First-principles data

GGA-PBEsol gives Zn substituting for Al (10-fold site) in FeAl3Si2 in Pbcn (1 in 12) a DOS near E_F (about ±0.4 eV) of 0.281 states/eV per atom.

r2SCAN+rVV10 predicts that a neutral manganese-on-platinum antisite (site 4 of 5) in HfMn3Pt12 in P4/mmm (32-atom cell) has a DOS near E_F (about ±0.4 eV) of 0.571 states/eV per atom, a spin polarisation in the vicinity of the Fermi level of 19.95 %, a total spin moment m_s of the cell of 32.45 μ_B and a maximum atom-resolved spin moment of 4.187 μ_B.

LDA predicts that FeTi2V in P4/mmm has a DOS near E_F (about ±0.4 eV) of 1.144 states/eV per atom.

HSE06 predicts that niobium-site cobalt (4-fold site) in γ-N3Nb4 in I4/mmm (12.5% Co) has a DOS near E_F (about ±0.4 eV) of 0.292 states/eV per atom, a spin polarisation in the vicinity of the Fermi level of 6.70 %, a total spin moment m_s of the cell of 2.015 μ_B and a maximum atom-resolved spin moment of 2.064 μ_B.

AM05 gives a neutral silicon-on-palladium antisite (site 3 of 3) in NiPd3Si4 in Pm (32-atom cell) a DOS near E_F (about ±0.4 eV) of 0.308 states/eV per atom.

GGA-PBEsol predicts that Bi substituting for As (4-fold site) in Ca2MgRh4As3 in P-4m2 (1 in 12) has a DOS near E_F (about ±0.4 eV) of 0.463 states/eV per atom.

rev-vdW-DF2 gives antimony-site lead in LaNiSb in P6_3/mmc (1 in 8) a DOS near E_F (about ±0.4 eV) of 0.654 states/eV per atom.

rev-vdW-DF2 predicts that NiP3W2 in C2/m has a DOS near E_F (about ±0.4 eV) of 0.442 states/eV per atom.